| crystal | symmetry | theory | remark | enthalpy of mixing ΔH_mix from the P3m1 end members Au3InBi and Au3InSb [meV atom⁻¹] |
|---|---|---|---|---|
| Au9In3Bi2Sb | R3 | PBEsol | doubtful: the cell and its end members may not have kept one structure | -1.915 |